{"compound": "CNTiW", "space_group": "P2/m, monoclinic", "method": "PET-OMat-S (machine-learned potential)", "formation energy [eV per atom]": -0.7}
{"compound": "BaHfN2", "space_group": "R3m, rhombohedral", "method": "MACE-MPA-0 (machine-learned potential)", "remark": "without LO-TO splitting", "highest zone-center phonon [cm⁻¹]": 678}
{"compound": "ScNbO4", "space_group": "Cmmm", "system": "-0.75% uniaxial strain along [100]", "method": "PBE", "remark": "without LO-TO splitting", "highest zone-center phonon [cm⁻¹]": 783}
{"compound": "potassium lutetium tetrafluoride (KLuF4)", "space_group": "R-3m, rhombohedral", "method": "PBEsol", "static dielectric constant": 9}
{"compound": "Al2K2O7Sb2", "space_group": "P-3m1, trigonal", "method": "PBEsol", "static dielectric constant": 8}
{"compound": "AlB3N4", "space_group": "Pmm2, orthorhombic", "system": "at 4 GPa", "method": "PBE0@PBE", "calculated smallest direct gap [eV]": 4.563}
{"compound": "In2SeTe", "space_group": "P4/mmm, tetragonal", "system": "at 3 GPa", "method": "MACE-MPA-0 (machine-learned potential)", "volume [Å³ per atom]": 24}
{"compound": "CoCuNi2", "space_group": "Cmmm, orthorhombic", "method": "EAM (force field)", "remark": "without LO-TO splitting", "highest zone-center phonon [cm⁻¹]": 315}